Computed values

| Compound | Symmetry | Case | Method | Result |
|---|---|---|---|---|
| zinc-blende GaAs | F-43m | point defect Zr_Ga | DD-RSH-CAM | minimum Zr–As interatomic distance in charge state +1 2.57 Å; distance of the Zr atom from the lattice site, charge +1 0.18 Å |
| CuAu-ordered Ga0.5Al0.5As | - | point defect Zr_Al, an ordered alloy | hybrid DFT (HSE06) | minimum Zr–As interatomic distance in charge state +1 2.57 Å; distance of the Zr atom from the lattice site, charge +1 0.03 Å |
| B3 AlAs | - | point defect Zr_Al | DFT (r2SCAN) | minimum Zr–As interatomic distance in charge state +1 2.59 Å; distance of the Zr atom from the lattice site, charge +1 0.12 Å; minimum Zr–As interatomic distance in charge state 0 2.59 Å; distance of the Zr atom from the lattice site, charge 0 0.10 Å |